{"compound": "4-formula-unit perovskite SrTiO3 cell containing 1 La and 1 Li in place of Sr atoms", "system": "minimum-energy configuration among those sampled, fully optimized, Cm symmetry, a ≤ b ≤ c in pseudocubic notation", "method": "LDA", "remark": "not checked against measurements", "lattice constant a [Å]": 3.788, "b [Å]": 3.858, "c-axis lattice constant [Å]": 3.876, "cell volume per formula unit [Å^3]": 56.64, "average cation–anion–cation bond angle between linked octahedra [deg]": 162.8, "maximum deviation from 90° of the angles between lattice vectors [deg]": 1.0}
{"compound": "the aqueous cleavage of the Si-H bond of Si(GeH3)2F-H (a cluster model of SiGe) by water", "system": "3 further explicit waters, in pure water, associative path", "method": "PBE0-D3(BJ)/SMD//B3LYP-D4", "remark": "this method missed its lab check; in ωB97M-V/SMD it lies below a neighboring minimum, so is no barrier from that side", "free energy of TS1 with respect to the isolated reactants at 25 °C (Si–O formation with 2 H transfers) [kJ mol⁻¹]": 60.7}
{"compound": "ruthenium deposition on Ru(0001) by thermal ALD cycles of a CpRu(CO)2(CH2CH3) dose, exposure to O2 and a final NH3 step", "system": "doses: 10 Pa for 2 s then 100 Pa for 10 s then 100 Pa for 10 s, with 5 s purges", "method": "a mean-field microkinetic model on r2SCAN+rVV10//rev-vdW-DF2 (worse than guessing on published processes)", "remark": "this model missed its lab check; the model has no sink for the precursor's carbon, so any that stays limits growth; self-limited growth", "net Ru GPC at 300 °C [atoms/nm²]": 2.7, "net Ru GPC at 400 °C [atoms/nm²]": 2.9}
{"compound": "intermediate in the gas-phase formation of InH(CH3)2 and BH2CH3 from In(CH3)3 and BH3 via ligand exchange", "system": "spin singlet, original and newly formed bonds coexisting", "method": "ωB97X-D3(BJ)", "length of the In–C bond that is cleaved in the reaction [Å]": 2.53, "MBO of the In–C bond that breaks in the reaction": 0.24, "length of the B–H bond that is cleaved in the reaction [Å]": 1.31, "MBO of the B–H bond that breaks in the reaction": 0.59, "In–H distance (bond formed in the reaction) [Å]": 1.91, "In-H Mayer bond order (bond formed by the reaction)": 0.36}